SiTe2 (space group I-42d), (001) surface, ending in 2 Te over Si, from the bulk band edges by r²SCAN+rVV10 -> ionization potential 5.43 eV
Ba3BAsS7 (space group Pnma, #62), (001) slab, terminated by a half-occupied layer of S, with As beneath by r²SCAN+rVV10 -> surface energy 0.48 J/m2